First-principles data

r2SCAN run on hexagonal La2O3 [P-3m1], Zr on La's site next to interstitial O, charge -1 (remark: such values missed their lab check, which had only other elements) finished: initial-state La 3d core-level shift (CLS) in binding energy vs. pristine bulk, mean over 3 atoms 3.2 Å from the defect centre = 0.20 eV, initial-state La 3d core-level shift (CLS) in binding energy vs. pristine bulk, mean over 3 atoms 4.5 Å from the defect centre = -0.11 eV, initial-state La 3d core-level shift (CLS) in binding energy vs. pristine bulk, mean over 3 atoms 5.2 Å from the defect centre = -0.47 eV, initial-state La 3d BE shift vs. pristine bulk (one atom, 5.6 Å from defect center) = -0.44 eV